Simulation summary

Ba2USe2S2 (I4/mmm)
functional: r2SCAN+rVV10
absolute local spin moment on U including SOC: 1.66 μ_B
total spin moment M_spin with spin–orbit coupling (SOC): 1.85 μB per formula unit

C12H32Br2CoO10 (P-1)
functional: r2SCAN+rVV10
d_NN(H–O): 0.98 Å
d_NN(H–C): 1.09 Å
d_NN(C–O): 1.43 Å
d_NN(Co–O): 2.02 Å
d_NN(H–Br): 2.24 Å

RbGa2P5O16 (Pc)
functional: r²SCAN
bulk modulus B_0: 55 GPa

Nb3Mo3Al2 (R32)
functional: r²SCAN
R(450 nm): 57 %
R(550 nm): 55 %
R(633 nm): 57 %
R(650 nm): 57 %

Mg2Ni6B (Fm-3m)
functional: r²SCAN
main component V_zz of the EFG tensor at Mg: 0.00 ×10²¹ V/m²
main component V_zz of the EFG tensor at Ni: 0.37 ×10²¹ V/m²
Ni-site field-gradient asymmetry parameter: 0.00
absolute value of eQV_zz/h at the nickel nucleus: 1.46 MHz
highest pure quadrupole resonance frequency of nickel: 0.731 MHz
main component V_zz of the EFG tensor at B: 0.00 ×10²¹ V/m²

Cs3TlMn2I8 (P-3m1)
functional: r2SCAN+U+rVV10
formation energy relative to the convex hull: 65 meV/atom
mass density: 4.26 g/cm^3
E_form (SOC): -1.169 eV atom⁻¹

Nb2V4Au3C3 (C2/c)
functional: r²SCAN
average QTAIM atomic volume of Nb: 12.7 Å^3
average QTAIM atomic volume of V: 9.1 Å^3
average QTAIM atomic volume of Au: 21.3 Å^3
average QTAIM atomic volume of C: 11.0 Å^3

MgCoIrSn (F-43m)
functional: r²SCAN
Co 3d PDOS at E_F (states/eV/Co atom): 0.29
Ir 5d PDOS at E_F (states/eV/Ir atom): 0.28
Sn 5s PDOS at E_F (states/eV/Sn atom): 0.026
Sn 5p PDOS at E_F (states/eV/Sn atom): 0.21

ScZrZn3 (Cmcm)
functional: r²SCAN
net magnetization: 0.00 μB per atom

La4AsP3 (Cmmm)
functional: r2SCAN+rVV10
shear elastic modulus: 47.6 GPa
Young's modulus of elasticity: 118 GPa
ν: 0.24
mass density: 5.34 g/cm^3
bulk modulus of elasticity: 76.5 GPa
Ranganathan–Ostoja-Starzewski anisotropy index: 0.66

MnCo2NiN (P4/mmm)
functional: r²SCAN
calculated band gap E_g: 0.00 eV

Nb2PdSe4S2 (C2/m)
functional: r2SCAN+rVV10
electronic DOS at the Fermi energy: 0.16 per eV per atom